HSE06 on r²SCAN geometries gives a Zn atom (bonded to 4 O; 2.35 Å from the defect) at interstitial H (charge +1; as a hydroxyl; nearest metals Zn at 2.3 Å, Zn at 2.3 Å, Zn at 2.5 Å, In at 2.6 Å and In at 2.7 Å) in a-InGaZnO (In:Ga:Zn = 3:1:2) (remark: such values missed their lab check; a learned potential made the glass; the sign means little, as η is near 1) an electric quadrupole interaction constant C_Q(⁶⁷Zn) of -24.3 MHz. CCSD(T)//ωB97X-D3(BJ) gives gaseous Ru(dmbd) (name: (2,3-dimethylbutadiene)ruthenium) (remark: not checked against measurements) a vertical ionization potential of 6.33 eV, an IP_ad of 6.21 eV, a vertical electron affinity of 0.43 eV, an adiabatic EA of 0.47 eV and a vertical detachment energy of the anion of 0.45 eV. binary-encounter-Bethe (BEB) theory on Hartree-Fock orbitals with an ωB97M-V threshold gives gaseous AlMe(NEtMe) (name: (ethylmethylamido)(methyl)aluminium) (remark: not checked against measurements) a total electron impact ionisation cross-section at 50 eV of 16.0 Å², a total electron impact ionisation cross-section at 70 eV of 16.7 Å², a total electron impact ionisation cross-section at 100 eV of 16.0 Å², a total electron impact ionisation cross-section at 200 eV of 12.5 Å², a total electron impact ionisation cross-section at 500 eV of 7.19 Å² and a total electron impact ionisation cross-section at 1000 eV of 4.33 Å². PBEsol gives S replacing Mo at the (211) twin in C11b-structured MoSi$_{2}$ (solute concentration at the boundary of 1 atom/0.85 nm²) (remark: not checked against measurements) a ΔW$_{sep}$ per solute atom (Rice-Wang), solute at the most stable site of either fracture surface, negative for embrittlement of -2.98 eV. r²SCAN-D4//ωB97X-D3(BJ) predicts that the gas-phase dissociative electron attachment e⁻ + SiMe(CF3) → Si(CF3)⁻ + CH3 (remark: not checked against measurements) has a thermochemical threshold at 0 K of 0.99 eV. ωB97M-V/SMD//B3LYP-D4 gives the third transition state in the aqueous cleavage of the Si-O bond of Si(OSiH3)F2-OSiH3 (a cluster model of SiO2) by HO2⁻ (keeping its O-O bond) (3 further explicit waters, etchant at 1 mol/L, associative path; at this point: 3 H transfers) a Wiberg bond index (WBI) for the Si-O bond to the departing group of 0.48, an IAO net charge q(Si) of the central atom of 1.86 e and an IAO partial charge of the leaving oxygen atom of -0.98 e. HISS gives a regular Si-Si bond with added H and OH near the interface of SiO2 on Si(001) (model 2) (1.9 Å on the silicon side of interface no. 1) (remark: one site in one model; a lower structure may be missing; not checked against measurements) a passivation reaction energy (negative if exothermic) exchanging atoms with H2 molecules and O2 molecules (Fermi level at mid-gap of Si) of -3.57 eV and a passivation reaction energy (negative if exothermic) from H2O (Fermi level at mid-gap of Si) of -0.82 eV. PBE0-D3(BJ)//ωB97X-D3(BJ) gives the gas-phase dissociative electron attachment e⁻ + GaMe(tBu) → Ga(tBu) + CH3⁻ (remark: not checked against measurements) a thermochemical threshold at 0 K of 1.58 eV. transition-state theory on optB88-vdW//r²SCAN+rVV10 predicts that the reaction O-H* + HfCl4 → O-HfCl3* + HCl at a full inhibitor layer of trimethoxy(propyl)silane (bound by Si(nPr)(OMe)3 + H* → SiC5H13O2* + CH4O; 1.8 per nm²), less one molecule per cell, on TiN(111) with θ(O) = 1 at the next N sites and θ(H) = 1/3 on top of the O (supercell area 1.62 nm², p$_{gas}$ = 10 Pa) (remark: not checked against measurements; with estimated vibrations) has a log10 of the net turnover frequency in s⁻¹ at 150 °C, neglecting competing reactions of 4.1, a log10 of the net turnover frequency in s⁻¹ at 250 °C, neglecting competing reactions of 4.1 and a log10 of the net turnover frequency in s⁻¹ at 350 °C, neglecting competing reactions of 4.1. ωB97M-V//ωB97X-D3(BJ) predicts that the gas-phase reaction FeI$_{2}$(CO)$_{2}$⁻ → FeI(CO)$_{2}$⁻ + I (remark: not checked against measurements; spin-contaminated) has an energy of dissociation at 0 K of 2.94 eV. rev-vdW-DF2 gives RuCl2 on CsCl-type RuSi(110) terminated by both Ru and Si a net atoms-in-molecules (AIM) charge of the adsorbate of -1.15 e, a change in work function due to adsorption of one adsorbate per 0.97 nm² of 0.18 eV and a harmonic ν$_{max}$ of the adsorbate of 330 cm^-1. r²SCAN+rVV10 gives a vacuum-separated Hf$_{0.5}$Zr$_{0.5}$O$_{2}$ (011) slab containing 5 cation planes and constructed from the non-centrosymmetric orthorhombic structure (space group Pca2_1) (adsorbate-free, polar along c, Hf and Zr ordered in alternate layers) (remark: not checked against measurements; it may have no barrier to the lower form; only metastable) a ⟨d$_{M}$–O⟩ for μ_2-O at the positive polar surface of 2.01 Å, an average Bader charge of 2-fold coordinated O on the positive polar surface of -1.28 e, a ⟨d$_{M}$–O⟩ for μ_3-O at the positive polar surface of 2.15 Å and an average Bader charge of 3-fold coordinated O on the positive polar surface of -1.32 e. PBE0-D3(BJ)//ωB97X-D3(BJ) predicts that the gas-phase ion-pair formation e⁻ + tBuI → CH3CICH3⁺ + CH3⁻ + e⁻ (parent molecule: tert-butyl iodide) (remark: not checked against measurements) has a thermochemical threshold at 0 K of 10.75 eV. PBEsol + Kubo-Greenwood gives a-Ti$_{54}$Si$_{36}$N$_{10}$ (melt-quench model, fixed atomic positions) (remark: the same calculation in r2SCAN missed its lab check on glasses; a learned potential made the glass) a residual (temperature-independent) part of the resistivity of 207 μΩ cm. r2SCAN gives the Mn_Al-H_i pair in aluminum (space group Fm$\bar{3}$m) (108-site cell, d$_{pair}$ = 3.35 Å, 2 host neighbors in common, CN(H–Al) = 4) (remark: not checked against measurements) an E$_{bind}$ (> 0 attractive, < 0 repulsive) of 0.035 eV. LAK on r²SCAN geometries predicts that a Zn atom (neighbours O at 1.98, 1.99, 2.00, 2.23 and 2.34 Å; nearest metal Zn at 2.94 Å; 4.29 Å from the defect) at interstitial H (charge 0; as H on metal; nearest metals Zn at 1.7 Å, Ga at 2.3 Å, Ga at 2.6 Å, Ga at 2.9 Å and Ga at 3.0 Å) in a-InGaZnO (In:Ga:Zn = 1:2:1) (remark: a learned potential made the glass; the isotropic part lacks core polarization; this form is never the stable one in HSE06) has a contact hyperfine coupling to the Zn-67 nucleus of 6.4 MHz, a smallest-magnitude ⁶⁷Zn A-tensor principal component of 5.0 MHz, a ⁶⁷Zn hyperfine tensor eigenvalue of second-largest magnitude of 6.0 MHz and a largest-magnitude principal value of the ⁶⁷Zn hyperfine tensor of 8.3 MHz. LAK on r²SCAN geometries predicts that a Ga atom (bonded to 4 O; to 5 O without the defect; 3.11 Å from the defect) at interstitial H (charge -1; as a hydroxyl; nearest metals Ga at 2.4 Å, Zn at 2.5 Å, Zn at 2.5 Å, Zn at 2.9 Å and Ga at 3.1 Å) in low-density amorphous InGaZnO$_{4}$ (5.53 g/cm³) (remark: such values missed their lab check; a learned potential made the glass; it may ionize in a larger cell; metals trap two of the electrons, and in HSE06 such forms are almost never as stable as charge +1; includes a lasting rearrangement of the glass) has a C_Q(⁷¹Ga) of 13.0 MHz. harmonic transition-state theory on rev-vdW-DF2 predicts that the reaction C2H5* + O* → CH3CH* + OH* on Mo(111) (remark: this method missed its lab check on barriers) has a log10 k$_{fwd}$ (s⁻¹ per site, unit coverages) at 200 °C of 2.1, a log10 k$_{fwd}$ (s⁻¹ per site, unit coverages) at 300 °C of 4.1, a log10 k$_{fwd}$ (s⁻¹ per site, unit coverages) at 400 °C of 5.4 and a log10 of the reverse rate coefficient in s⁻¹ per surface site at 300 °C, for unit coverages of the reacting species of 8.5. HSE06 predicts that interstitial O near the interface of amorphous Al2O3 on amorphous InGaZn4O7 (5.4 Å into the amorphous Al2O3 from interface 2, bonded to 1 O at charge +2, bonded to 4 Al at charge -2) (remark: one site in one model; the glass itself may hold the carrier; the defect moves or rebonds away from this site; this method missed its lab check) has a Fermi level above the amorphous InGaZn$_{4}$O$_{7}$ VBM at which charge states +2 and 0 have equal formation energy of 0.89 eV, a CTL (+2/0) depth below the a-InGaZn$_{4}$O$_{7}$ CBM of 1.58 eV, a Fermi level above the amorphous Al$_{2}$O$_{3}$ VBM at which charge states +2 and 0 have equal formation energy of 0.69 eV and a CTL (+2/0) depth below the a-Al$_{2}$O$_{3}$ CBM of 4.75 eV. r²SCAN on HSE06 geometries gives a substitutional titanium impurity (Ti$_{Si}$) in silicon-I (charge -1, spin 1/2, about D2d symmetry, nucleus: Si with 4 Si at 2.35 to 2.36 Å, 5.95 Å from the atom with the most spin, mean of 4 alike) (remark: sensitive to the k-mesh; the isotropic part lacks core polarization) an A$_{iso}$(²⁹Si) of 1.58 MHz and a silicon-29 dipolar hyperfine coupling constant (A∥ − A$_{iso}$)/2 of 0.20 MHz. HSE06-D3(BJ)//r²SCAN+rVV10 predicts that the reaction Si-H* + Si2Cl6 → Si-Si(SiCl3)Cl2* + HCl (ligand exchange on a hydrogen-ended surface; SiCl3 = trichlorosilyl) on 4H-SiC(0001), with one H on each top Si atom (computational cell spanning 0.98 nm^2) (remark: on the hexagonally stacked one of this polytype's two terraces) has an E$_{LUMO}$ of the reacted slab vs. vacuum (any gas-phase product removed) of -3.71 eV. r2SCAN predicts that O interstitial in amorphous In-Ga-Zn-O (In:Ga:Zn = 5:1:3) (site with a peroxide configuration at q = 0, O–Zn = 2.03 Å and O–In = 2.18, 2.65 Å on one O, O–In = 2.10, 2.16 Å on the other) (remark: a learned potential made the glass; not checked against measurements, and a related check on crystals missed; the RPA puts such levels lower in energy; one site in one model) has a transition level ε(0/-2) measured down from the CBM of 0.51 eV. harmonic transition-state theory on RPBE//rev-vdW-DF2 predicts that the reaction SiH2I* → SiH2* + I* on Si-terminated CoSi2(111) has a 200 °C forward rate constant, log10(k/s⁻¹) of 11.2, a 300 °C forward rate constant, log10(k/s⁻¹) of 11.4, a 400 °C forward rate constant, log10(k/s⁻¹) of 11.6 and a log10 of the reverse rate coefficient in s⁻¹ per surface site at 300 °C, for unit coverages of the reacting species of 8.7. RPBE on rescaled rev-vdW-DF2 geometries predicts that subsurface interstitial O under the Al/Ir-terminated IrAl(110) surface (the most weakly bound atom of an adsorbed layer of 9.8 O atoms/nm² (5 per cell), with the others left on the surface, most stable site 2.15 to 4.3 Å deep) (remark: the same calculation in rev-vdW-DF2 missed its lab check on pure metals; a whole plane shifted sideways, so it may depend on the slab's size; metastable, as a structure with a displaced host atom lies lower) has an E$_{rel}$ with respect to O_ads of 3.45 eV. binary-encounter-Bethe (BEB) theory on Hartree-Fock orbitals with an ωB97M-V threshold predicts that gaseous CH2NMe2 (name: dimethylaminomethyl radical) has a peak value of the total electron ionisation cross-section Q$_{ion}$ of 10.5 Å². r2SCAN gives the CsCl-type NiAl Σ3 (112)[1$\bar{1}$0] symmetric tilt boundary with Mn replacing Ni (boundary loaded with 2.49 solute atoms per nm²) a shortest manganese-aluminum distance of 2.48 Å, a shortest manganese-nickel distance of 2.79 Å, a net Bader charge of the Mn solute atom of -0.68 e, a solute-induced expansion normal to the boundary (relative to the clean boundary) of 0.06 Å and a magnetic moment at the Mn solute site of 3.18 Bohr magnetons. RPBE gives interstitial O at the Σ7 (321)[-111] symmetric tilt grain boundary in bcc W (GB coverage: 1 O/(0.38 nm²), loading: tension along the GB normal, T: 0 K, lateral lattice: fixed, bicrystal: 60 sites, min. width: 5.5 Å, GB spacing: 13 Å) (remark: not checked against measurements; usually a few % past an instability) a peak normal stress σ$_{max}$ in an ab initio tensile test of 24.4 GPa. B2GP-PLYP-D3(BJ)//ωB97X-D3(BJ) gives gaseous Ni(C2Me2)(CO)3 (name: (2-butyne)tricarbonylnickel) (remark: not checked against measurements; spin-contaminated) an AEA (anion consists of loosely bound fragments) of -0.02 eV and a VDE of the anionic complex of weakly interacting fragments of 0.99 eV. LAK + Landauer transport predicts that Cl at the Σ11 (113)[1-10] symmetric tilt grain boundary in fcc Rh (substituting for Rh, 1.19 solute atoms per nm²) (remark: the same calculation in r2SCAN missed its lab check on pure metals' clean boundaries; may not be converged) has an added area-specific resistance vs. the undoped boundary of 0.052 fΩ m², a Sharvin-corrected specific resistance of 0.238 fΩ m², an average probability of electron reflection of 36.1 % and an area-normalized Landauer conductance of 1.519 ×10¹⁵ S/m². ωB97M-V//r²SCAN+rVV10 gives SiH4 adsorbed on aminated monoclinic HfO2(001), with 3.8 bridging NH2 and 3.8 bridging OH per nm² (coverage 0.95 per nm², intact) (remark: not checked against measurements; the surface is metastable, as it has a lower form) an adsorption energy (negative if bound) of -0.38 eV. PBEsol ΔSCF on r²SCAN+rVV10 geometries gives a Ti atom (bonded to 3 N and 5 C) of gaseous (cyclopentadienyl)tris(dimethylamido)titanium (TiCp(NMe2)3) (isolated, in vacuum) (remark: less sure for a transition metal in a compound) a Ti 2p3/2 CLS relative to Ti coordinated to 4 Cl in an isolated TiCl$_{4}$ molecule of -4.07 eV. LDA gives anatase GeO2 (stress-free, space group I41/amd, the ideal anatase cell's axes a ≤ b, single domain at 0 K and fixed strain) (remark: the same calculation in r2SCAN+rVV10 missed its lab check) a b-axis relative permittivity between −1 and +1 MV/cm of 12.3, an induced polarisation along the b axis at 1 MV/cm of 1.00 μC/cm2 and a charged energy density for a b-axis field of 1 MV/cm of 0.50 J/cm³.